- Na2ScH4 (R-3m): r²SCAN+rVV10, from the optical spectrum plasma energy of the free electrons 3.03 eV
- Zr5Co3Ni (I4mm): DFT (r2SCAN) formation energy -0.28 eV per atom